DFT results

| formula | space group | case | theory | remark | result |
|---|---|---|---|---|---|
| gas-phase ion-pair formation e⁻ + Pt(MeCp)HMe2 → Pt(MeCp)Me2⁺ + H⁻ + e⁻ | - | - | PBE0-D3(BJ)//ωB97X-D3(BJ) | not checked against measurements | thermochemical threshold energy at 0 K 8.83 eV |
| clean Cu2O(111) | - | C atom (bonded to 3 H and C) of intact adsorbed EtOH, coverage 0.81 per nm² | r²SCAN ΔSCF on r²SCAN+rVV10 geometries | its lab check passed, but had no case like this; another termination may be more stable; the surface is metastable, as it has a lower form; includes a rearrangement of the slab | core-level C 1s binding energy (from the vacuum level of the adsorbate-free surface, calibrated to one measured line) 290.36 eV |
| nitrogen interstitial in the subsurface region of Cu(111) | - | the most weakly bound atom of an adsorbed layer of 5.9 N atoms/nm² (3 per cell), with the others left on the surface, most stable site 2.15 to 4.3 Å deep | BEEF-vdW on rescaled rev-vdW-DF2 geometries | the same calculation in rev-vdW-DF2 missed its lab check on pure metals; this atom moved to a lower site on the surface, so it may no longer be the most weakly bound; a whole plane shifted sideways, so it may depend on the slab's size; reference state: metastable, as a structure with two adatoms bonded lies lower | energy relative to N on the surface 0.47 eV |
| •Si≡Si3 defect near the Al2O3/Si(001) interface | - | 0.5 Å into the Si from interface 2, the lower (001) face of Si against Al2O3, total charge +1, reaction: Si-H → bare Si + H in a nearby bond | r²SCAN | one path at one site in one model; only H's modes are counted; the same calculation in HSE06 missed its lab check | zero-point correction to the forward barrier (with hydrogen) -0.063 eV; zero-point correction to the forward barrier (with deuterium) -0.045 eV; zero-point correction to the reverse barrier (with hydrogen) -0.064 eV; zero-point correction to the reverse barrier (with deuterium) -0.045 eV; zero-point correction to the reaction energy (with hydrogen) 0.001 eV; zero-point correction to the reaction energy (with deuterium) 0.001 eV |
| Si | Fd-3m, #227 | interstitial Au atom at an intrinsic stacking fault (ISF) on (111), charge +1, relative to its lowest site in the bulk | r²SCAN (VASP) | not checked against measurements | site energy (11.3 Å from the fault's middle, beside 10 Si) 0.175 eV |
| amorphous oxide of In and Ga in the atomic ratio 2:1 | - | In atom (neighbours O at 2.06, 2.13, 2.13, 2.18, 2.22 and 2.30 Å; nearest metal In at 3.16 Å), defect-free, quenched sample 7 | HSE06 ΔSCF on r²SCAN geometries | not checked against measurements; a learned potential made the glass | core-level In 3d binding-energy shift (relative to its element's mean in the defect-free film) -0.29 eV |
| hafnium zirconium oxide (HfZrO4) | Pc, #7 | Al–W defect pair (Al_Hf–W_Hf), an ordered alloy, in its lowest form at each charge | HSE06 | not checked against measurements | relaxation volume (charge -1, Fermi level at the valence band top) -5.2 Å³; relaxation volume (charge -1, Fermi level at the conduction band bottom) -6.9 Å³ |
| GaF3(01-12) with an extra GaF3 formula unit | - | reaction Ga* + F* + HCOOH(g) → Ga(HCOO)* + HF(g) at the added Ga atom (originally bonded to 6 F), 2.01 nm² cell | r²SCAN+rVV10 | not checked against measurements; a state may be metastable | reaction energy of the ligand's uptake -0.62 eV |